DFT results

formula	space group	system	theory	remark	result
amorphous In-Ga-Zn oxide (In:Ga:Zn = 2:2:1)	-	O atom (of a hydroxyl; neighbours Zn at 2.08 Å (which has 4 O), Zn at 2.08 Å (5 O), In at 2.18 Å (5 O); H at 0.988 Å; 0.99 Å from the defect) at interstitial H (charge +1; as a hydroxyl; nearest metals Zn at 2.5 Å, Zn at 2.6 Å, Ga at 2.7 Å, In at 2.7 Å and In at 2.9 Å)	HSE06 ΔSCF on r²SCAN geometries	a learned potential made the glass; without the cell's charged background, about 0.2 eV higher per unit of positive charge	core-level O 1s binding-energy shift (relative to its element's mean in the defect-free film) 1.38 eV
Si2Cl6 adsorbed on bare amorphous InGaZnO4	-	coverage 0.86 per nm², intact	r²SCAN+rVV10	one small patch, and a learned potential made the glass; at best metastable, as a reacted form is lower in r2SCAN+rVV10	net Bader charge on the adsorbate 0.15 e; vacuum level shift on adsorption 0.10 eV
pristine (100) surface of TiN	-	reaction [C2H3O2]* + Mo(C6H6)2 → [C2H3O2]Mo(C6H6)* + C6H6 at a full inhibitor layer of acetic acid (bound by AcOH → C2H3O2* + ½ H2; 5.6 per nm²), surface cell area 1.78 nm²	optB88-vdW//r²SCAN+rVV10	not checked against measurements; a structure isn't fully relaxed	reaction energy (from the separated reactants to the adsorbed products) 1.29 eV; reaction energy (from the separated reactants to the separated products) 1.88 eV
monoclinic Ca<sub>2</sub>Pt<sub>2</sub>In	C2/c	relaxed using the r2SCAN functional, b the shortest axis and a the longest	LAK	-	product ρλ of resistivity and mean free path (constant mean free path, from the conductivity's mean over directions) 33.5 ×10⁻¹⁶ Ω m²
fluorinated α-Al<sub>2</sub>O<sub>3</sub>(0001) with 15.3 F/nm²	-	ligand transfer F* + AlCl(CH3)2 → Cl* + AlF(CH3)2, which hands Cl to a top Al atom (originally bonded to 3 O and 3 F; already with 1 Cl in place of as many F), 1.37 nm² supercell	rev-vdW-DF2//r²SCAN+rVV10	not checked against measurements	adsorption energy before reaction (negative if bound) -0.35 eV; reaction energy (from the separated reactants to the separated products, in the surface's lowest form found) 1.03 eV
the reactant complex of the gas-phase oxidative addition PtCl2(CO) + HCl → PtHCl3(CO)	-	singlet	ωB97X-D3(BJ)	-	entropy at 298 K and 1 bar relative to the separated reactants -137.0 J/(mol K); total Hirshfeld charge on the first reactant's atoms -0.22 e
gaseous GeCl3(OSiH3)	-	name: trichloro(siloxy)germane	ωB97M-V//ωB97X-D3(BJ)	-	O 2p share of the orbital emptied by vertical ionization 47 %; H 1s share of the orbital emptied by vertical ionization 31 %; Cl 3p share of the orbital emptied by vertical ionization 12 %; Si 3p share of the orbital emptied by vertical ionization 8 %; root-mean-square radius of the orbital emptied by vertical ionization 2.0 Å
gas-phase dissociation SiMe2Cl2⁻ → SiMeCl2⁻ + CH3	-	-	ωB97M-V//ωB97X-D3(BJ)	not checked against measurements; the ion is at best metastable	dissociation energy at 0 K 1.58 eV
dissociation step *Al(CH<sub>2</sub>CHCH<sub>2</sub>)(C<sub>2</sub>H<sub>5</sub>)<sub>2</sub> → *Al(CH<sub>2</sub>CHCH<sub>2</sub>)(C<sub>2</sub>H<sub>5</sub>) + *C<sub>2</sub>H<sub>5</sub> on the (110) facet of CoAl terminated by both Al and Co	-	-	optB88-vdW//rev-vdW-DF2	this method puts whole depositions too far uphill; a bond is so stretched that an adsorbate may be little more than its pieces	reaction energy (each species adsorbed separately) -0.18 eV
Ge3≡Ge• dangling bond near the SiO<sub>2</sub>/Ge(001) interface	-	0.7 Å into the Ge from interface 1, total charge 0, reaction: Ge• + HF → Ge-F + H	LC-ωPBE + transition-state theory with a kT/h prefactor	one path at one site in one model; the released atom ends up bonded, not free; an end point may not be fully relaxed; not checked against measurements	log10 of the zero-point-corrected forward rate per second (at 125 °C) -8.6; log10 of the zero-point-corrected forward rate per second (at 400 °C) 0.4; log10 of the zero-point-corrected reverse rate per second (at 125 °C) -4.8; log10 of the zero-point-corrected reverse rate per second (at 400 °C) 2.7
neutral Cl atom interacting with a neutral Kr atom in vacuum	-	energy: CM frame, scattering: classical, potential: repulsive part, state: lowest found	scalar-relativistic MP2	not checked against measurements	momentum-transfer cross section (at 100 eV) 4.10 Å²; momentum-transfer cross section (at 300 eV) 2.40 Å²; momentum-transfer cross section (at 1000 eV) 1.14 Å²
free-standing (01-11) film of 6 cation layers cut from hexagonal (P-3m1) La2O3	-	indexed using lattice parameters 3.9, 3.9 and 6.1 Å, 2×1 simulation cell, 1 NH<sub>3</sub> per 55 Å² added to each of the two surfaces	one-shot HSE06 on r²SCAN+rVV10 orbitals and geometries	not checked against measurements; sensitive to the arrangement of H; the k-mesh can miss a band edge	electron affinity (from the bulk band edge, mean of both faces) 0.39 eV
RhAl	Pm-3m	free-standing 3.01 nm thick (111) film, 35 atomic layers, both faces Al-terminated, 300 K, current along [10-1], by projection on atomic spheres	r²SCAN	-	share of the ballistic conductance carried by surface states (over 75% of their weight within 5 Å of the surface) 2 %
amorphous SiO2 with 4.1 OH per nm²	-	(2,4-dimethylpentadienyl)(ethylcyclopentadienyl)ruthenium adsorbed on a full inhibitor layer of (dimethylamino)trimethylsilane (bound by SiMe3(NMe2) + H* → SiC3H9* + C2H7N; 2.8 per nm²), 1.45 nm² cell, gas at 10 Pa	transition-state theory on optB88-vdW//r²SCAN+rVV10	not checked against measurements; one patch of a glass that a learned potential made; the slab has a lower form; with estimated vibrations	log10 of the equilibrium fractional coverage by the intact molecule, ignoring reactions (250 °C) -8.3
dissociation of an isolated ZrOBr molecule into ZrO and Br⁻ upon capture of a free electron	-	-	B2GP-PLYP-D3(BJ)//ωB97X-D3(BJ)	not checked against measurements; a ground state's spin is unsure	thermochemical threshold energy at 0 K 1.01 eV
the gas-phase dissociative electron attachment e⁻ + [LiCl]2 → LiCl⁻ + LiCl	-	-	r²SCAN-D4//ωB97X-D3(BJ)	not checked against measurements	thermochemical threshold energy at 0 K 1.52 eV
wurtzite Al0.75Sc0.25N with Y on 16.7% of the cation sites	-	(0001) film at -3% biaxial strain, one quasi-random Al28Sc12Y8N48 cell, single domain	r²SCAN+rVV10	not checked against measurements	piezoelectric constant e33 1.73 C/m²; piezoelectric constant e31 -0.79 C/m²; piezoelectric constant e15 -0.59 C/m²; piezoelectric constant e31,f of a clamped film -1.72 C/m²
gas-phase reaction TiCpMe3 → TiCpMe2 + Me	-	-	a collision-limit estimate on r²SCAN-D4//PBE0-D3(BJ)	not checked against measurements	log10 of an upper bound on the high-pressure rate constant in s⁻¹ (200 °C) -7.7; log10 of an upper bound on the high-pressure rate constant in s⁻¹ (300 °C) -3.3; log10 of an upper bound on the high-pressure rate constant in s⁻¹ (400 °C) -0.2
incorporated water (one molecule, as H2O or two hydroxyls) in amorphous In-Ga-Zn-O with [In]:[Ga]:[Zn] = 1:1:2	-	at a site beside a void where it rests at charge 0 as two hydroxyls, with O bonded to Zn at 1.94 Å, Zn at 2.00 Å, In at 2.35 Å, and O bonded to Zn at 2.05 Å, In at 2.21 Å	DD-PBE0	a learned potential made the glass; not checked against measurements, and a related check on crystals missed; one site in one model; includes a lasting rearrangement of the glass	energy as two hydroxyls less that as the whole molecule -0.99 eV
Ga-Zn-O in the amorphous phase (Ga:Zn at. ratio 5:1)	-	Zn atom (bonded to 4 O; 2.90 Å from the defect) at interstitial H (charge -1; as a hydroxyl; nearest metals Ga at 2.4 Å, Ga at 2.4 Å, Zn at 2.9 Å, Ga at 2.9 Å and Ga at 3.3 Å)	LAK on r²SCAN geometries	such values missed their lab check; a learned potential made the glass; metals trap two of the electrons, and in HSE06 such forms are almost never as stable as charge +1; the sign means little, as η is near 1	quadrupole coupling C_Q of ⁶⁷Zn 8.0 MHz
cubic OsAl	Pm-3m	chlorine substituting for osmium (Cl<sub>Os</sub>)	r²SCAN + defect scattering theory	not checked against measurements; spin-orbit coupling would change it	residual resistivity in the dilute limit 12.0 μΩ cm per at.%
In-Ga-O in the amorphous phase (In:Ga at. ratio 3:1)	-	O atom (bonded to 1 In and 2 Ga; 3.98 Å from the defect) at interstitial H (charge -1; as H on metal; nearest metals In at 1.8 Å, In at 1.9 Å, Ga at 2.8 Å, Ga at 3.0 Å and Ga at 3.7 Å)	HSE06 on r²SCAN geometries	such values missed their lab check; a learned potential made the glass; usually not the lowest form at this charge	quadrupole coupling C_Q of ¹⁷O -5.25 MHz
CH<sub>3</sub>CH<sub>2</sub>CH<sub>2</sub>CH<sub>2</sub>* → CH<sub>3</sub>CH<sub>2</sub>CH<sub>2</sub>CH* + H* on the Al-terminated RuAl(100) surface	-	-	r²SCAN+rVV10//rev-vdW-DF2	not checked against measurements	reaction energy (each species adsorbed separately) 1.07 eV
ZnO	-	oxygen monovacancy (V<sub>O</sub>), overall spin moment 1 μB when the defect charge is +1, 0 μB when it is 0	HISS	one charge is never the lowest (negative U); such values missed their lab check	emission width at 0 K (hole capture at charge 0) 0.43 eV
nickelphosphide (Ni<sub>3</sub>P)	-	-	optB88-vdW//rev-vdW-DF2	not checked against measurements	harmonic free energy of formation at 200 °C (from solid Ni and black phosphorus) -0.401 eV/atom; harmonic free energy of formation at 300 °C (from solid Ni and black phosphorus) -0.402 eV/atom; harmonic free energy of formation at 400 °C (from solid Ni and black phosphorus) -0.403 eV/atom
Zn/Si co-substituted wurtzite GaN with cation-site fractions of 8.33% Zn and 8.33% Si	-	(0001) film, +2% biaxial strain, one Ga<sub>40</sub>Zn<sub>4</sub>Si<sub>4</sub>N<sub>48</sub> SQS, single-domain	r²SCAN+rVV10	not checked against measurements	piezoelectric constant e33 1.00 C/m²; piezoelectric constant e31 -0.24 C/m²; piezoelectric constant e15 -0.19 C/m²; piezoelectric constant e31,f of a clamped film -0.49 C/m²
La- and P-codoped o-Hf<sub>0.5</sub>Zr<sub>0.5</sub>O<sub>2</sub> (Pca2₁), La at 6.25% and P at 6.25% of the cation sublattice	-	fully relaxed Hf<sub>14</sub>Zr<sub>14</sub>La<sub>2</sub>P<sub>2</sub>O<sub>64</sub> supercell, one special quasi-random structure	r²SCAN+rVV10	not checked against measurements; the polar phase is strongly distorted; a more distorted form of the stress-free polar phase is lower	mean optical permittivity 4.72
reaction Ru(Me-amd)(CO)* → Ru(CO)* + Me-amd* on Ru(10-15)	-	Me-amd: N,N'-dimethylacetamidinate	optB88-vdW//rev-vdW-DF2	the same calculation in rev-vdW-DF2 missed its lab check	activation barrier from the adsorbed reactant 0.57 eV
fragmentation of an isolated Mo(C<sub>2</sub>H<sub>4</sub>)(CO)<sub>2</sub> molecule into Mo(C<sub>2</sub>H<sub>4</sub>)(CO)⁻ and CO upon electron attachment	-	-	ωB97M-V//ωB97X-D3(BJ)	not checked against measurements; a ground state's spin is unsure	thermochemical threshold energy at 0 K 1.23 eV
protonolysis reaction SiH<sub>2</sub>I<sub>2</sub>(g) + N<sub>2</sub>H<sub>4</sub>(g) → SiHI<sub>2</sub>NHNH<sub>2</sub>(g) + H<sub>2</sub>(g)	-	-	PW6B95-D3(BJ)//ωB97X-D3(BJ)	-	reaction enthalpy at 298 K -59.5 kJ/mol
the gas-phase dissociative electron attachment e⁻ + SiEt(NMe2)3 → Si(NMe2)3 + C2H5⁻	-	-	r²SCAN-D4//ωB97X-D3(BJ)	not checked against measurements	thermochemical threshold energy at 0 K 3.78 eV
a single Mo adatom at a close-packed step, with Co in every second site of its edge, of Mo(110)	-	-	r²SCAN+rVV10	this method missed its lab check on barriers; the added element's arrangement is assumed	hopping barrier on the upper terrace 0.683 eV; hopping barrier along the step's foot 0.726 eV; barrier for descending the step by exchange, from its upper edge 0.346 eV; Ehrlich-Schwoebel barrier by exchange (descent saddle less terrace saddle) 0.282 eV